indium yttrium aluminum nitride InY3Al2N6 (space group P3m1, #156)
functional: DFT-PBE
theoretical band-gap energy: 1.19 eV

AlN (space group Fm-3m)
functional: DFT-HSE06
theoretical band-gap energy: 5.82 eV
experimental value: AlN (wurtzite, P63mc): band gap 6.2 eV (298 K)

LiSiH3O3 (space group Pna21, #33)
functional: PBE+D3(BJ)
theoretical band-gap energy: 4.64 eV

SnAsGe2 (space group Pmm2, #25), at 8 GPa
functional: MS2
theoretical band-gap energy: 0.00 eV

TiSiC2 (space group P3m1, #156), uniaxial strain ε = +4.5% along [1-100]
functional: DFT-PBE
theoretical band-gap energy: 0.95 eV

CoAl intermetallic (space group R-3m, #166)
functional: DFT-r2SCAN
theoretical band-gap energy: 0.00 eV
experimental value: CoAl (Pm-3m): band gap 0 eV (metallic, no gap)

Ge3Si5 (space group R3m, #160)
functional: DFT-HSE06
theoretical band-gap energy: 1.16 eV

PbSi7C4 (space group P3m1, #156)
functional: DFT (LDA)
theoretical band-gap energy: 0.00 eV